α-Al2O3 (R-3c), Li on Al's site, in the growth that favours it most, with chemical potentials relative to the elements of -3.39 eV for Li and -6.62 eV for Al by r2SCAN with HSE06 band edges + a polaron self-interaction correction (remark: not checked against measurements) -> defect formation energy at the valence band maximum (q = -1) 5.35 eV
ceria (CeO2), Al interstitial (Al_i), at Δμ(Al) = 0 eV vs. the element by r2SCAN with HSE06 band edges (remark: a lower state may be missing; not checked against measurements) -> defect formation energy at the valence band maximum (q = +3) -8.03 eV, defect formation energy at mid-gap -2.58 eV
rutile MgF2, P substitutional on Mg (P_Mg), at the chemical-potential limit giving the lowest formation energy, Δμ(P) = 0 eV, Δμ(Mg) = -4.81 eV (elemental references) by r2SCAN with HSE06 band edges (remark: not checked against measurements) -> defect formation energy at the valence band maximum (q = +1) -1.64 eV, defect formation energy at the valence band maximum (q = 0) 4.47 eV, defect formation energy at the valence band maximum (q = -1) 11.91 eV, defect formation energy at the valence band maximum (q = -2) 19.58 eV, defect formation energy at mid-gap 3.10 eV
cubic BAs, Cr substitutional on B (Cr_B), at the chemical-potential limit giving the lowest formation energy, Δμ(Cr) = -0.83 eV, Δμ(B) = -0.24 eV (elemental references) by r2SCAN with HSE06 band edges (remark: the defect may not keep this charge in a larger cell; not checked against measurements) -> defect formation energy at the valence band maximum (q = +2) 3.75 eV, defect formation energy at the valence band maximum (q = -3) 9.69 eV
alpha-Ga2O3, Cr substitutional on Ga (Cr_Ga), at the chemical-potential limit giving the lowest formation energy, Δμ(Cr) = -1.13 eV, Δμ(Ga) = -0.17 eV (elemental references) by r2SCAN with HSE06 band edges (remark: not checked against measurements) -> defect formation energy at the valence band maximum (q = +3) -3.92 eV, defect formation energy at the valence band maximum (q = +2) -3.01 eV, defect formation energy at the valence band maximum (q = +1) -1.78 eV, defect formation energy at the valence band maximum (q = 0) 0.12 eV, defect formation energy at mid-gap 0.12 eV
ordered Hf0.5Zr0.5O2 (P-1, No. 2), Al substitutional on Hf (Al_Hf), ordered alloy, at the chemical-potential limit that minimizes the defect formation energy, μ_Al = -6.62 eV and μ_Hf = -9.21 eV referenced to the elements by r2SCAN with HSE06 band edges + a polaron self-interaction correction (remark: not checked against measurements) -> defect formation energy at the valence band maximum (q = 0) 2.70 eV
wurtzite InN (P63mc), interstitial Ta, with chemical potentials relative to the elements of -3.05 eV for Ta by r2SCAN with HSE06 band edges (remark: an unsure finite-size correction; a lower state may be missing; not checked against measurements) -> defect formation energy at the valence band maximum (q = +5) 0.08 eV, defect formation energy at mid-gap 1.77 eV
3C-SiC, I substitutional on C (I_C), at the chemical-potential limit giving the lowest formation energy, Δμ(I) = -1.06 eV, Δμ(C) = -0.59 eV (elemental references) by r2SCAN with HSE06 band edges (remark: not converged with the cell's size; not checked against measurements) -> defect formation energy at the valence band maximum (q = +1) 8.08 eV